Simulation summary

amorphous InGaZnO₄ generated with a cooling rate of 270 K/ps, In atom (neighbours O at 2.09, 2.13, 2.17, 2.32 and 2.44 Å; H at 1.79 Å; nearest metal Ga at 2.98 Å; 1.79 Å from the defect) at an O vacancy holding one H (charge 0; as H on metal; the missing O was bonded to 2 In and 1 Ga; nearest metals Ga at 1.9 Å, In at 2.3 Å, Zn at 2.7 Å, In at 2.7 Å and In at 3.6 Å) by HSE06 on r2SCAN geometries (remark: a learned potential made the glass; it may ionize in a larger cell; this form is never the stable one in HSE06) => local s spin magnetization inside the PAW sphere 0.002 electrons, on-site p spin magnetisation within the PAW radius 0.003 electrons, atomic d spin population ρd within the PAW radius 0.002 electrons
diamond-cubic germanium, Sb–vacancy pair (E center) (SbGe–VGe), at the measured lattice, charge -1, spin 1, about C3v symmetry, nucleus: Ge with 3 Ge at 2.48 to 2.50 Å, with the most spin, mean of 3 alike by DD-PBE0 on HSE06 geometries (remark: the ground state is unsure; probably depends on the cell's size; the isotropic part lacks core polarization) => a_iso(⁷³Ge) -66.7 MHz, ⁷³Ge axial hyperfine parameter b (defined by A∥ = a + 2b) -3.75 MHz
the reaction 2 Ru(Me-amd)2(CO)2(g) + 3 SiH4(g) → Ru2Si3(s) + 4 CH3NCCH2(g) + 2 C2H4(g) + 4 CO(g) + 4 H2(g) + 4 NH3(g), Me-amd: N,N'-dimethylacetamidinate by ωB97M-V with measured sublimation enthalpies and rev-vdW-DF2's formation energy of the solid (remark: this method missed its lab check) => ΔH_298K for the reaction 3.31 eV
hafnium dioxide (space group Pca2₁), La–Ta complex (LaHf–TaHf), in its lowest form at each charge by r2SCAN meta-GGA (remark: the supercell may bias an open shell's anisotropy; not checked against measurements) => strain derivative of the defect formation energy, dE_f/dε, for biaxial tension in the (001) plane, q = -3, EF at the VBM -211 meV/%, dE_f/dε (uniaxial stress ∥ [100], tensile ε > 0, q = -3, EF = E_VBM) -30 meV/%
hydroxylated α-quartz SiO₂(0001) with 9.7 geminal Si–OH per nm², band of the Si-O stretch of OH bonded to Si (2 modes per cell) at the reacting site before the step O-H* + HfCl4 → O-HfCl3* + HCl, 1.4 nm² cell by r2SCAN+rVV10 (remark: not checked against measurements) => IR band intensity per simulation cell (electric field along the surface normal) 110 km/mol
alpha-gallium(III) nitride, P–Ga complex (P_{N}–Gaᵢ), net spin 0 μB at charge +3 and 1 μB at charge +2, in a metastable form at charge +3 by HISS (remark: one charge is never the lowest (negative U); such values missed their lab check) => vertical optical emission energy, conduction band to defect, charge +3 before capture 1.04 eV, Franck-Condon photoionization energy for electron release from charge +2 2.84 eV, vertical emission energy for recombination of a valence band hole with the defect in charge state +2 1.22 eV, vertical optical transition energy for hole ionization at q = +3 3.01 eV
Nb at the coincidence interface of Ru(0001) with β-Si3N4(0001), one solute atom per 1.58 nm², matched at 25:3 surface cells, rotated by 30°, Si3N4 strained by 2.6% and 2.6% by r2SCAN meta-GGA (remark: not checked against measurements; an idealized interface, with no sites tried inside the Si3N4; the fracture surfaces are metastable; includes a transfer of charge that parted faces wouldn't have) => solute segregation energy to the free Si₃N₄ fracture surface relative to a substitutional site in bulk Ru (negative if bound) 0.46 eV
aqueous conversion of [Cu(H2PO2)(H2O)2] (distorted T-shaped, singlet, ligand bound by 1 O) to [Cu(H2PO2)(H2O)] (linear, singlet, ligand bound by 1 O), balanced by liquid water; ligand, in any protonation state: hypophosphite by PBE0-D3(BJ)/SMD//B3LYP-D4 with no outer waters (remark: not checked against measurements) => ΔG°(25 °C) -1.1 kJ/mol